{"formula": "monoclinic CuGaW2O8 (copper gallium tungsten oxide)", "sg": "No. 3", "case": "-3% (001) biaxial strain", "xc": "DFT-PBE", "energy relative to the unstrained cell [meV/atom]": 16.82, "mean in-plane stress, positive in tension [GPa]": -8.241}
{"formula": "ordered WSe1.5S0.5", "case": "2D slab, ε_biax = +1% in plane", "xc": "DFT-PBE", "mean distance to the nearest neighbour [Å]": 2.487, "height between the outermost atoms [Å]": 3.425, "shortest distance from W to its first shell of neighbours [Å]": 2.421, "longest distance from W to its first shell of neighbours [Å]": 2.561}